## a Si dangling bond (backed by three C) with added F near the interface of SiO2 on the polar faces of 4H-SiC, 0.8 Å into the 4H-SiC from interface 1, the Si face, (0001), of 4H-SiC against SiO2
HISS results
remark: one site in one model; shallow levels aren't counted; a lower structure may be missing
equilibrium defect charge for any Fermi-level position in the band gap of 4H-SiC: 0.00 e